The band of the torsion of OH bonded to Si (one mode per cell) at the reacting site after the step Hf-O-H* + SiMe3(NMe2) → Hf-O-SiMe3* + HNMe2 (earlier: HfCl4 binds at O-H and loses Cl as HCl, then H2O replaces the grafted group's Cl with OH, releasing HCl (three times)) on α-cristobalite SiO2(101) surface with 4.9 single silanol groups per nm² (simulation cell of 1.6 nm²) was studied in GGA-PBEsol (remark: such values missed their lab check in r2SCAN+rVV10; another conformer than in r2SCAN+rVV10; the product may have lower forms), where its harmonic vibrational wavenumber ν̃ equals 865 1/cm.